Calculated properties

## GaAlN2 (gallium aluminum nitride) [P-4m2, No. 115], (100) facet, 11.0 Å slab
PBE0@PBE results
electron affinity (EA): 2.93 eV

## La2CuSi (lanthanum copper silicide) [P4/mmm, No. 123], (110) facet, 10.3 Å slab
DFT-PBE results
density of states within about 0.2 eV of the Fermi energy: 0.792 states/eV per atom